{"formula": "Ca2AlSb", "sg": "Amm2", "xc": "PBEsol", "density of electronic states g(E) within roughly 0.2 eV on either side of the Fermi level [states/eV per atom]": 0.704, "average band velocity magnitude at E_F [10⁵ m/s]": 3.262}
{"formula": "Cr3Si-type Nb3Sb", "case": "+2% strain along the [110] axis, no transverse cell relaxation", "xc": "PBE", "remark": "doubtful", "density of electronic states g(E) within roughly 0.2 eV on either side of the Fermi level [states/eV per atom]": 0.503}
{"formula": "Mo", "xc": "PW91", "remark": "doubtful", "density of electronic states g(E) within roughly 0.2 eV on either side of the Fermi level [states/eV per atom]": 0.645}
{"formula": "MgSn2CdS4", "sg": "Cmmm", "xc": "PBE", "density of electronic states g(E) within roughly 0.2 eV on either side of the Fermi level [states/eV per atom]": 0.140}
{"formula": "Ga2NP", "sg": "P3m1", "xc": "r2SCAN+SOC", "density of electronic states g(E) within roughly 0.2 eV on either side of the Fermi level [states/eV per atom]": 0.061}
{"formula": "Nb2CO2", "case": "two-dimensional crystal, isotropic in-plane strain of +1%", "xc": "PBEsol", "density of electronic states g(E) within roughly 0.2 eV on either side of the Fermi level [states/eV per atom]": 0.197, "strain-induced change in total energy [meV atom⁻¹]": 3.692, "avg. in-plane σ_2D (tension > 0) [N/m]": 3.784}
{"formula": "A15 V3Ge", "sg": "Pm-3n", "xc": "PBEsol", "density of electronic states g(E) within roughly 0.2 eV on either side of the Fermi level [states/eV per atom]": 1.474}
{"formula": "In3SbBi2", "sg": "P3m1", "xc": "PBEsol", "remark": "doubtful", "density of electronic states g(E) within roughly 0.2 eV on either side of the Fermi level [states/eV per atom]": 0.055}
{"formula": "Fe2Co3Pt3", "sg": "P-4m2", "xc": "r²SCAN", "density of electronic states g(E) within roughly 0.2 eV on either side of the Fermi level [states/eV per atom]": 0.614, "spin polarization near the Fermi level [%]": -52.51, "max. atomic spin moment m_s [Bohr magnetons]": 3.287}
{"formula": "NbZrV2Si4", "sg": "Pmm2", "xc": "revPBE", "density of electronic states g(E) within roughly 0.2 eV on either side of the Fermi level [states/eV per atom]": 0.693}
{"formula": "TiTaCN", "sg": "P4/mmm", "xc": "LAK", "density of electronic states g(E) within roughly 0.2 eV on either side of the Fermi level [states/eV per atom]": 0.365, "average band velocity magnitude at E_F [10⁵ m/s]": 7.748}
{"formula": "rock-salt SnSb", "sg": "Fm-3m", "case": "-1% uniaxial strain along [111]", "xc": "optB86b-vdW", "remark": "doubtful: the k-mesh, or the interpolation on it, may be too coarse", "density of electronic states g(E) within roughly 0.2 eV on either side of the Fermi level [states/eV per atom]": 0.485, "average band velocity magnitude at E_F [10⁵ m/s]": 12.87}